DFT results

Within r²SCAN ΔSCF on r²SCAN+rVV10 geometries, a C atom (in a molecule with no bond to the surface; bonded to 2 H, N and C; one of 3 alike) of intact adsorbed NEt3 on α-cristobalite SiO$_{2}$ (101) with silanol number α$_{OH}$ = 4.9 nm⁻² (single silanols) (adsorbate coverage of 0.61 per nm²) (remark: its lab check passed, but had no case like this) is found to have a C 1s core-electron binding energy (CEBE) from the adsorbate-free substrate's vacuum level on a scale anchored to one measured line of 291.52 eV.